{"compound": "near-interface Si dangling-bond defect backed by one Si and two O in SiO2 on Si(110)", "system": "1.4 Å into the amorphous SiO2 from interface 1, total charge 0, reaction: Si• + H2 → Si-H + H", "method": "r2SCAN+rVV10", "remark": "one path at one site in one model; the same calculation in HSE06 missed its lab check", "E(separated products) − E(separated reactants) [eV]": 0.81}